crystal; case; method; remark; result
the gas-phase reaction MoO2Br2 + SiH3NHSiH3 → MoO2(N(SiH3)2)Br + HBr; "second reactant: a molecular model of an imide bridge; surface modeled: silicon nitride"; CCSD(T)//ωB97X-D3(BJ); "not checked against measurements; its basis overbinds saddles with such heavy atoms, so the barrier is probably too low"; ΔH‡(298 K) relative to separated reactants on the singlet surface 61.5 kJ/mol
gas-phase reaction NH3 + cyclo[CH2SiH2CH2SiH2] → CH3SiH2CH2SiH2NH2; "second reactant: a molecular model of a carbosilane ring of two Si; surface modeled: a low-k organosilicate"; ωB97M-V//ωB97X-D3(BJ); not checked against measurements; ΔH‡(298 K) relative to separated reactants on the singlet surface 129.5 kJ/mol
gas-phase addition Nb((CH3)3CN)(N(CH3)2)3 + HCl → Nb((CH3)3CNH)(N(CH3)2)3Cl; -; PW6B95-D3(BJ)//ωB97X-D3(BJ); not checked against measurements; ΔH‡(298 K) relative to separated reactants on the singlet surface -35.4 kJ/mol
gas-phase reaction AlHF2 → AlF + HF; -; rev-vdW-DF2//PBE0-D3(BJ); the same calculation in ωB97M-V missed its lab check on main-group barriers; transition-state enthalpy relative to reactants at 298 K, one step 272.0 kJ/mol
the gas-phase reaction GeMe3(iPr) → GeHMe3 + propene; -; PBE0-D3(BJ); not checked against measurements; "HTS − H_reactants at 298 K, single step 383.2 kJ/mol; STS − S_reactants at 298 K and 1 bar, single step 2 J/(mol K)"
gas-phase reaction ZrCp(OtBu)3 → ZrCp(OH)(OtBu)2 + Me2C=CH2; -; r²SCAN-D4//PBE0-D3(BJ); not checked against measurements; HTS − H_reactants at 298 K, single step 224.1 kJ/mol
the gas-phase reaction TeH(NCO) → Te + HNCO; -; ωB97M(2)//PBE0-D3(BJ); "not checked against measurements; the products need a change of spin"; HTS − H_reactants at 298 K, single step 169.5 kJ/mol
the gas-phase reaction Zr(OMe)3(OEt) → Zr(OH)(OMe)3 + C2H4; -; CCSD(T)//PBE0-D3(BJ); not checked against measurements; HTS − H_reactants at 298 K, single step 279.1 kJ/mol
gas-phase reaction Ti(NMe2)4 + H2 → TiH(NMe2)3 + HNMe2; -; r²SCAN-D4//PBE0-D3(BJ); not checked against measurements; single-step enthalpy of the transition state relative to separated reactants at 298 K 101.5 kJ/mol
the gas-phase ligand exchange Pt(MeCp)(CH3)3 + BH3 → PtH(MeCp)(CH3)2 + BH2CH3; -; PW6B95-D3(BJ)//ωB97X-D3(BJ); not checked against measurements; ΔH‡(298 K) relative to separated reactants on the singlet surface 53.2 kJ/mol
gas-phase reaction CH2C(OH)CHCO → CH2CCCO + H2O; -; ωB97M(2)//PBE0-D3(BJ); the same calculation in ωB97M-V missed its lab check on main-group barriers; transition-state enthalpy relative to reactants at 298 K, one step 269.2 kJ/mol
gas-phase reaction CH3C(NH)NH2 → CH3CN + NH3; -; RPBE//PBE0-D3(BJ); the same calculation in ωB97M-V missed its lab check on main-group barriers; transition-state enthalpy relative to reactants at 298 K, one step 239.5 kJ/mol